Calculated properties

* Au3Cl8Rb3 [C2/c]: r²SCAN+rVV10 distance to the next valence band 0.54 eV
* C5H8O3S [P-1]: r²SCAN+rVV10 distance to the next valence band 0.01 eV
* C2H4CdN8O2 [P-1]: r²SCAN+rVV10 distance to the next valence band 0.54 eV
* AlBiCa2O6 [P2_1/c]: r2SCAN meta-GGA distance to the next valence band 0.00 eV
* Sn2SrTe3 [Immm]: r²SCAN+rVV10 distance to the next valence band 1.19 eV
* BeLiO4P [R3]: r2SCAN meta-GGA distance to the next valence band 0.01 eV
* Rb4Th2(P2Se6)3 [P-1]: r²SCAN+rVV10 distance to the next valence band 0.00 eV
* Mg2S3Sr [P-3m1]: r2SCAN meta-GGA distance to the next valence band 0.13 eV